Computed values

formula & method & remark & smallest bond length between Zn of the adsorbate and Mo of the surface [Å] & smallest bond length between F of the adsorbate and Mo of the surface [Å] & Zn–F bond length in the adsorbate [Å] \\
\hline
ZnF on the (110) surface of molybdenum & rev-vdW-DF2 & some starts fell apart, so it may be short-lived & 2.70 & 2.05 & 2.16 \\